Computed values

We ran r2SCAN with half a core hole on an O atom (of a hydroxyl; neighbours Zn at 2.02 Å (which has 4 O), Zn at 2.13 Å (5 O), In at 2.24 Å (6 O); H at 0.982 Å; 0.98 Å from the defect) at interstitial H (charge +1; as a hydroxyl; nearest metals Zn at 2.3 Å, In at 2.6 Å, In at 2.6 Å, Zn at 2.6 Å and In at 2.9 Å) in amorphous indium-zinc oxide (2:1 In:Zn) (broadening width 1 eV, energies corrected to reproduce the experimental peak in ZnO) (remark: not checked against measurements; a learned potential made the glass) and found that its absolute height of the 1st of 3 peaks in the oxygen K-edge absorption spectrum is 1.11 Mb, its peak absorption cross section at the oxygen K edge (2nd peak out of 3) is 1.26 Mb and its O K-edge absorption cross section at the 3rd of 3 peaks is 1.32 Mb.
We ran r2SCAN with half a core hole on an O atom (of a hydroxyl; neighbours In at 2.27 Å (which has 5 O), In at 2.39 Å (6 O), In at 2.43 Å (6 O); H at 0.976 Å; 0.98 Å from the defect) at interstitial H (charge +1; as a hydroxyl; nearest metals In at 2.4 Å, In at 2.5 Å, In at 2.6 Å, In at 2.8 Å and In at 3.3 Å) in amorphous indium-zinc oxide (5:1 In:Zn) (broadening width 1 eV, energies corrected to reproduce the experimental peak in ZnO) (remark: not checked against measurements; a learned potential made the glass) and found that its absolute height of the 1st of 2 peaks in the oxygen K-edge absorption spectrum is 0.77 Mb and its peak absorption cross section at the oxygen K edge (2nd peak out of 2) is 1.33 Mb.
When an O atom (neighbours In at 2.06 Å (which has 5 O), In at 2.12 Å (6 O), In at 2.15 Å (6 O); 3.86 Å from the defect) at an O vacancy (charge +2; the missing O was bonded to 4 In; nearest metals In at 2.1 Å, In at 2.1 Å, In at 2.6 Å, In at 3.0 Å and In at 3.5 Å) in amorphous In2O3 (1 eV broadening, energy scale calibrated to ZnO's measured peak) is calculated with r2SCAN with a full core hole (remark: not checked against measurements; a learned potential made the glass), the absolute height of the 1st of 3 peaks in the oxygen K-edge absorption spectrum is 0.98 Mb, the peak absorption cross section at the oxygen K edge (2nd peak out of 3) is 0.70 Mb and the O K-edge absorption cross section at the 3rd of 3 peaks is 0.77 Mb.
We ran r2SCAN with a full core hole on an O atom (neighbours Ga at 1.86 Å (which has 4 O), Ga at 1.88 Å (5 O), Ga at 1.95 Å (5 O)) in Ga$_{2}$O$_{3}$ (amorphous) (quenched sample no. 6, free of defects, convolved with a 1 eV broadening function, energies calibrated on the observed peak of ZnO) (remark: not checked against measurements; a learned potential made the glass) and found that its absolute height of the 1st of 3 peaks in the oxygen K-edge absorption spectrum is 1.23 Mb, its peak absorption cross section at the oxygen K edge (2nd peak out of 3) is 0.99 Mb and its O K-edge absorption cross section at the 3rd of 3 peaks is 0.62 Mb.
We ran r2SCAN with a full core hole on an O atom (neighbours Zn at 1.83 Å (which has 3 O), Zn at 2.07 Å (4 O), Zn at 2.08 Å (4 O), Zn at 2.09 Å (4 O); 2.38 Å from the defect) at an O vacancy (charge +2; the missing O was bonded to 1 In and 3 Zn; nearest metals Zn at 2.1 Å, Zn at 2.3 Å, In at 2.6 Å, Zn at 2.9 Å and Zn at 2.9 Å) in amorphous indium-zinc oxide (1:2 In:Zn) (broadening width 1 eV, energies corrected to reproduce the experimental peak in ZnO) (remark: not checked against measurements; a learned potential made the glass) and found that its absolute height of the 1st of 3 peaks in the oxygen K-edge absorption spectrum is 0.95 Mb, its peak absorption cross section at the oxygen K edge (2nd peak out of 3) is 0.72 Mb and its O K-edge absorption cross section at the 3rd of 3 peaks is 0.54 Mb.
When an O atom (neighbours Zn at 1.92 Å (which has 4 O), In at 2.08 Å (5 O), In at 2.10 Å (6 O), Zn at 2.41 Å (5 O)) in amorphous indium-zinc oxide (1:1 In:Zn) (quenched sample #6, defects: none, rearranged to lower energy, broadening: 1 eV, energy calibration: measured ZnO peak) is calculated with r2SCAN with a full core hole (remark: not checked against measurements; a learned potential made the glass), the absolute height of the 1st of 3 peaks in the oxygen K-edge absorption spectrum is 1.03 Mb, the peak absorption cross section at the oxygen K edge (2nd peak out of 3) is 0.62 Mb and the O K-edge absorption cross section at the 3rd of 3 peaks is 0.40 Mb.
When an O atom (neighbours Ga at 1.82 Å (which has 4 O), Ga at 1.85 Å (4 O), Zn at 2.08 Å (4 O)) in amorphous gallium-zinc oxide (5:1 Ga:Zn) (quenched sample no. 7, free of defects, convolved with a 1 eV broadening function, energies calibrated on the observed peak of ZnO) is calculated with r2SCAN with a full core hole (remark: not checked against measurements; a learned potential made the glass), the absolute height of the 1st of 4 peaks in the oxygen K-edge absorption spectrum is 1.35 Mb, the peak absorption cross section at the oxygen K edge (2nd peak out of 4) is 1.14 Mb, the O K-edge absorption cross section at the 3rd of 4 peaks is 0.53 Mb and the peak absorption cross section σ$_{peak}$ at the oxygen K edge (4th peak out of 4) is 0.35 Mb.
We ran LAK with a full core hole on r2SCAN geometries on an O atom (of a hydroxyl; neighbours Zn at 1.99 Å (which has 4 O), Zn at 2.13 Å (4 O), Zn at 2.16 Å (5 O); H at 0.987 Å; 0.99 Å from the defect) at interstitial H (charge +1; as a hydroxyl; nearest metals Zn at 2.3 Å, Zn at 2.5 Å, Zn at 2.5 Å, Zn at 2.6 Å and Ga at 2.8 Å) in amorphous multicomponent oxide with In, Ga and Zn cations in a mole ratio of 2:1:3 (broadening width 1 eV, energies corrected to reproduce the experimental peak in ZnO) (remark: not checked against measurements; a learned potential made the glass) and found that its absolute height of the 1st of 2 peaks in the oxygen K-edge absorption spectrum is 1.28 Mb and its peak absorption cross section at the oxygen K edge (2nd peak out of 2) is 1.19 Mb.
We ran LAK with a full core hole on r2SCAN geometries on an O atom (of a hydroxyl; neighbours Ga at 1.94 Å (which has 5 O), Ga at 2.02 Å (5 O); H at 0.974 Å; 0.97 Å from the defect) at interstitial H (charge +1; as a hydroxyl; nearest metals Ga at 2.4 Å, Ga at 2.5 Å, Ga at 2.9 Å, In at 3.0 Å and Ga at 3.1 Å) in amorphous In-Ga oxide (In:Ga = 1:5) (1 eV broadening, energy scale calibrated to ZnO's measured peak) (remark: not checked against measurements; a learned potential made the glass; includes a lasting rearrangement of the glass) and found that its absolute height of the 1st of 3 peaks in the oxygen K-edge absorption spectrum is 1.38 Mb, its peak absorption cross section at the oxygen K edge (2nd peak out of 3) is 1.17 Mb and its O K-edge absorption cross section at the 3rd of 3 peaks is 0.68 Mb.
We ran r2SCAN with a full core hole on an O atom (neighbours Ga at 1.84 Å (which has 4 O), Ga at 1.88 Å (5 O), In at 2.23 Å (6 O)) in amorphous indium-gallium oxide (1:2 In:Ga) (quenched sample #4, defects: none, rearranged to lower energy, broadening: 1 eV, energy calibration: measured ZnO peak) (remark: not checked against measurements; a learned potential made the glass) and found that its absolute height of the 1st of 4 peaks in the oxygen K-edge absorption spectrum is 0.95 Mb, its peak absorption cross section at the oxygen K edge (2nd peak out of 4) is 1.00 Mb, its O K-edge absorption cross section at the 3rd of 4 peaks is 1.14 Mb and its peak absorption cross section σ$_{peak}$ at the oxygen K edge (4th peak out of 4) is 0.34 Mb.
When an O atom (neighbours Zn at 2.01 Å (which has 4 O), Zn at 2.05 Å (4 O), Zn at 2.06 Å (4 O), In at 2.18 Å (5 O)) in amorphous indium-zinc oxide (1:3 In:Zn) (quenched sample no. 5, free of defects, convolved with a 1 eV broadening function, energies calibrated on the observed peak of ZnO) is calculated with r2SCAN with a full core hole (remark: not checked against measurements; a learned potential made the glass), the absolute height of the 1st of 3 peaks in the oxygen K-edge absorption spectrum is 1.18 Mb, the peak absorption cross section at the oxygen K edge (2nd peak out of 3) is 0.66 Mb and the O K-edge absorption cross section at the 3rd of 3 peaks is 0.46 Mb.
When an O atom (neighbours Ga at 1.88 Å (which has 4 O), Ga at 2.15 Å (6 O), In at 2.18 Å (6 O), In at 2.38 Å (6 O)) in amorphous indium-gallium oxide (3:1 In:Ga) (quenched sample no. 5, free of defects, convolved with a 1 eV broadening function, energies calibrated on the observed peak of ZnO) is calculated with LAK with a full core hole on r2SCAN geometries (remark: not checked against measurements; a learned potential made the glass), the absolute height of the 1st of 3 peaks in the oxygen K-edge absorption spectrum is 1.11 Mb, the peak absorption cross section at the oxygen K edge (2nd peak out of 3) is 0.80 Mb and the O K-edge absorption cross section at the 3rd of 3 peaks is 0.62 Mb.
When the mean spectrum of 8 random O atoms in amorphous In-Ga-Zn oxide (In:Ga:Zn = 1:3:6) (defect-free, quenched sample 5, 1 eV broadening, energy scale calibrated to ZnO's measured peak) is calculated with LAK with a full core hole on r2SCAN geometries (remark: not checked against measurements; a learned potential made the glass), the σ$_{peak}$ of the O K-edge absorption (single peak) is 0.96 Mb.
When an O atom (neighbours Ga at 1.83 Å (which has 4 O), Ga at 1.87 Å (4 O), In at 2.21 Å (6 O)) in amorphous In-Ga-Zn oxide (In:Ga:Zn = 1:4:1) (defect-free, quenched sample 4, 1 eV broadening, energy scale calibrated to ZnO's measured peak) is calculated with r2SCAN with half a core hole (remark: not checked against measurements; a learned potential made the glass), the absolute height of the 1st of 3 peaks in the oxygen K-edge absorption spectrum is 1.05 Mb, the peak absorption cross section at the oxygen K edge (2nd peak out of 3) is 0.98 Mb and the O K-edge absorption cross section at the 3rd of 3 peaks is 1.25 Mb.
We ran r2SCAN with a full core hole on an O atom (neighbours Ga at 1.86 Å (which has 4 O), Zn at 1.95 Å (4 O), Zn at 1.97 Å (4 O), In at 2.32 Å (6 O)) in amorphous In-Ga-Zn oxide (In:Ga:Zn = 1:3:2) (defect-free, quenched sample 7, 1 eV broadening, energy scale calibrated to ZnO's measured peak) (remark: not checked against measurements; a learned potential made the glass) and found that its absolute height of the 1st of 3 peaks in the oxygen K-edge absorption spectrum is 1.38 Mb, its peak absorption cross section at the oxygen K edge (2nd peak out of 3) is 0.95 Mb and its O K-edge absorption cross section at the 3rd of 3 peaks is 0.44 Mb.
We ran r2SCAN with half a core hole on an O atom (neighbours Ga at 1.90 Å (which has 5 O), Zn at 1.93 Å (4 O), Zn at 1.97 Å (5 O), In at 2.64 Å (5 O); 2.66 Å from the defect) at an O vacancy (charge +2; the missing O was bonded to 2 In, 1 Ga and 1 Zn; nearest metals In at 2.4 Å, In at 2.5 Å, Ga at 2.6 Å, Zn at 2.9 Å and Zn at 3.0 Å) in amorphous multicomponent oxide with In, Ga and Zn cations in a mole ratio of 3:2:1 (broadening width 1 eV, energies corrected to reproduce the experimental peak in ZnO) (remark: not checked against measurements; a learned potential made the glass) and found that its absolute height of the 1st of 2 peaks in the oxygen K-edge absorption spectrum is 1.48 Mb and its peak absorption cross section at the oxygen K edge (2nd peak out of 2) is 0.79 Mb.
When an O atom (neighbours In at 2.03 Å (which has 6 O), In at 2.05 Å (6 O), In at 2.10 Å (6 O)) in amorphous multicomponent oxide with In, Ga and Zn cations in a mole ratio of 3:1:1 (quenched sample no. 8, free of defects, convolved with a 1 eV broadening function, energies calibrated on the observed peak of ZnO) is calculated with r2SCAN with half a core hole (remark: not checked against measurements; a learned potential made the glass), the absolute height of the 1st of 4 peaks in the oxygen K-edge absorption spectrum is 0.94 Mb, the peak absorption cross section at the oxygen K edge (2nd peak out of 4) is 0.82 Mb, the O K-edge absorption cross section at the 3rd of 4 peaks is 0.77 Mb and the peak absorption cross section σ$_{peak}$ at the oxygen K edge (4th peak out of 4) is 0.82 Mb.
When an O atom (neighbours Ga at 1.82 Å (which has 4 O), In at 2.06 Å (5 O), Zn at 2.11 Å (5 O)) in amorphous In-Ga-Zn oxide (In:Ga:Zn = 4:2:3) (defect-free, quenched sample 6, 1 eV broadening, energy scale calibrated to ZnO's measured peak) is calculated with r2SCAN with half a core hole (remark: not checked against measurements; a learned potential made the glass), the absolute height of the 1st of 4 peaks in the oxygen K-edge absorption spectrum is 0.87 Mb, the peak absorption cross section at the oxygen K edge (2nd peak out of 4) is 0.93 Mb, the O K-edge absorption cross section at the 3rd of 4 peaks is 0.90 Mb and the peak absorption cross section σ$_{peak}$ at the oxygen K edge (4th peak out of 4) is 0.55 Mb.
When an O atom (of a hydroxyl; neighbours Zn at 1.97 Å (which has 4 O), Zn at 2.01 Å (4 O), Zn at 2.02 Å (4 O); H at 1.032 Å; 1.03 Å from the defect) at interstitial H (charge +1; as a hydroxyl; nearest metals Zn at 2.3 Å, Zn at 2.3 Å, Zn at 2.6 Å, Zn at 2.6 Å and Zn at 2.7 Å) in amorphous indium-zinc oxide (1:5 In:Zn) (broadening width 1 eV, energies corrected to reproduce the experimental peak in ZnO) is calculated with r2SCAN with half a core hole (remark: not checked against measurements; a learned potential made the glass), the absolute height of the 1st of 2 peaks in the oxygen K-edge absorption spectrum is 1.06 Mb and the peak absorption cross section at the oxygen K edge (2nd peak out of 2) is 1.67 Mb.
When an O atom (neighbours Ga at 1.84 Å (which has 5 O), Ga at 1.88 Å (4 O), Zn at 1.96 Å (4 O)) in amorphous Ga-Zn oxide (Ga:Zn = 1:1) (defect-free, quenched sample 3, 1 eV broadening, energy scale calibrated to ZnO's measured peak) is calculated with r2SCAN with a full core hole (remark: not checked against measurements; a learned potential made the glass), the absolute height of the 1st of 4 peaks in the oxygen K-edge absorption spectrum is 0.69 Mb, the peak absorption cross section at the oxygen K edge (2nd peak out of 4) is 0.99 Mb, the O K-edge absorption cross section at the 3rd of 4 peaks is 0.75 Mb and the peak absorption cross section σ$_{peak}$ at the oxygen K edge (4th peak out of 4) is 0.36 Mb.
When an O atom (neighbours Ga at 2.08 Å (which has 5 O), In at 2.14 Å (6 O), In at 2.19 Å (6 O), In at 2.22 Å (6 O)) in amorphous In-Ga oxide (In:Ga = 2:1) (defect-free, quenched sample 6, 1 eV broadening, energy scale calibrated to ZnO's measured peak) is calculated with r2SCAN with half a core hole (remark: not checked against measurements; a learned potential made the glass), the absolute height of the 1st of 3 peaks in the oxygen K-edge absorption spectrum is 1.31 Mb, the peak absorption cross section at the oxygen K edge (2nd peak out of 3) is 1.04 Mb and the O K-edge absorption cross section at the 3rd of 3 peaks is 0.41 Mb.
When an O atom (of a hydroxyl; neighbours In at 2.15 Å (which has 5 O), In at 2.19 Å (6 O); H at 0.972 Å; 0.97 Å from the defect) at interstitial H (charge +1; as a hydroxyl; nearest metals Zn at 2.6 Å, In at 2.6 Å, In at 2.7 Å, Ga at 3.4 Å and Ga at 3.4 Å) in amorphous InGaZnO$_{4}$ generated with a cooling rate of 270 K/ps (broadening width 1 eV, energies corrected to reproduce the experimental peak in ZnO) is calculated with r2SCAN with a full core hole (remark: not checked against measurements; a learned potential made the glass), the absolute height of the 1st of 2 peaks in the oxygen K-edge absorption spectrum is 1.49 Mb and the peak absorption cross section at the oxygen K edge (2nd peak out of 2) is 0.93 Mb.
When an O atom (neighbours Ga at 1.85 Å (which has 4 O), Ga at 1.88 Å (4 O), Zn at 1.97 Å (4 O)) in amorphous gallium-zinc oxide (2:1 Ga:Zn) (quenched sample #8, defects: none, rearranged to lower energy, broadening: 1 eV, energy calibration: measured ZnO peak) is calculated with r2SCAN with a full core hole (remark: not checked against measurements; a learned potential made the glass), the absolute height of the 1st of 2 peaks in the oxygen K-edge absorption spectrum is 1.36 Mb and the peak absorption cross section at the oxygen K edge (2nd peak out of 2) is 0.40 Mb.
We ran r2SCAN with half a core hole on an O atom (neighbours Ga at 1.81 Å (which has 4 O), In at 2.14 Å (5 O), In at 2.17 Å (4 O); 3.38 Å from the defect) at an O vacancy (charge 0; the missing O was bonded to 3 In; nearest metals In at 1.8 Å, In at 2.0 Å, In at 2.5 Å, Zn at 3.4 Å and Ga at 3.5 Å) in amorphous multicomponent oxide with In, Ga and Zn cations in a mole ratio of 2:3:1 (broadening width 1 eV, energies corrected to reproduce the experimental peak in ZnO) (remark: not checked against measurements; a learned potential made the glass) and found that its absolute height of the 1st of 3 peaks in the oxygen K-edge absorption spectrum is 1.19 Mb, its peak absorption cross section at the oxygen K edge (2nd peak out of 3) is 0.46 Mb and its O K-edge absorption cross section at the 3rd of 3 peaks is 0.57 Mb.
When an O atom (neighbours Ga at 1.83 Å (which has 4 O), In at 2.06 Å (5 O), In at 2.11 Å (5 O); 2.66 Å from the defect) at an O vacancy (charge +2; the missing O was bonded to 2 In and 1 Ga; nearest metals In at 2.3 Å, Ga at 2.6 Å, In at 2.8 Å, Zn at 3.0 Å and In at 3.8 Å) in amorphous multicomponent oxide with In, Ga and Zn cations in a mole ratio of 4:1:1 (broadening width 1 eV, energies corrected to reproduce the experimental peak in ZnO) is calculated with r2SCAN with a full core hole (remark: not checked against measurements; a learned potential made the glass), the absolute height of the 1st of 3 peaks in the oxygen K-edge absorption spectrum is 1.00 Mb, the peak absorption cross section at the oxygen K edge (2nd peak out of 3) is 0.74 Mb and the O K-edge absorption cross section at the 3rd of 3 peaks is 0.87 Mb.
When an O atom (neighbours Ga at 1.95 Å (which has 4 O), Zn at 2.05 Å (4 O), Ga at 2.14 Å (3 O), Ga at 2.19 Å (5 O); 2.92 Å from the defect) at an O vacancy (charge 0; the missing O was bonded to 2 Ga and 1 Zn; nearest metals Ga at 1.5 Å, Ga at 1.8 Å, Ga at 3.2 Å, Zn at 3.3 Å and Zn at 3.4 Å) in amorphous In-Ga-Zn oxide (In:Ga:Zn = 1:1:2) (1 eV broadening, energy scale calibrated to ZnO's measured peak) is calculated with LAK with a full core hole on r2SCAN geometries (remark: not checked against measurements; a learned potential made the glass; includes a lasting rearrangement of the glass), the absolute height of the 1st of 3 peaks in the oxygen K-edge absorption spectrum is 1.52 Mb, the peak absorption cross section at the oxygen K edge (2nd peak out of 3) is 0.45 Mb and the O K-edge absorption cross section at the 3rd of 3 peaks is 0.40 Mb.
We ran LAK with a full core hole on r2SCAN geometries on an O atom (neighbours Zn at 1.89 Å (which has 2 O), Zn at 1.92 Å (4 O), Zn at 1.95 Å (4 O); 2.8 Å from the defect) at an O vacancy (charge 0; the missing O was bonded to 4 Zn; nearest metals Zn at 1.4 Å, Zn at 1.4 Å, Zn at 1.7 Å, Zn at 3.1 Å and Zn at 3.4 Å) in amorphous gallium-zinc oxide (1:2 Ga:Zn) (broadening width 1 eV, energies corrected to reproduce the experimental peak in ZnO) (remark: not checked against measurements; a learned potential made the glass) and found that its absolute height of the 1st of 3 peaks in the oxygen K-edge absorption spectrum is 0.87 Mb, its peak absorption cross section at the oxygen K edge (2nd peak out of 3) is 0.93 Mb and its O K-edge absorption cross section at the 3rd of 3 peaks is 0.49 Mb.
When an O atom (neighbours Ga at 1.84 Å (which has 4 O), Zn at 2.01 Å (4 O), In at 2.11 Å (6 O), In at 2.59 Å (7 O)) in amorphous multicomponent oxide with In, Ga and Zn cations in a mole ratio of 1:2:1 (quenched sample no. 7, free of defects, convolved with a 1 eV broadening function, energies calibrated on the observed peak of ZnO) is calculated with r2SCAN with half a core hole (remark: not checked against measurements; a learned potential made the glass), the absolute height of the 1st of 2 peaks in the oxygen K-edge absorption spectrum is 1.12 Mb and the peak absorption cross section at the oxygen K edge (2nd peak out of 2) is 1.14 Mb.
We ran r2SCAN with a full core hole on an O atom (neighbours Ga at 1.92 Å (which has 5 O), In at 2.08 Å (5 O), In at 2.10 Å (5 O)) in amorphous indium-gallium oxide (1:1 In:Ga) (quenched sample no. 6, free of defects, convolved with a 1 eV broadening function, energies calibrated on the observed peak of ZnO) (remark: not checked against measurements; a learned potential made the glass) and found that its absolute height of the 1st of 3 peaks in the oxygen K-edge absorption spectrum is 0.86 Mb, its peak absorption cross section at the oxygen K edge (2nd peak out of 3) is 1.03 Mb and its O K-edge absorption cross section at the 3rd of 3 peaks is 0.46 Mb.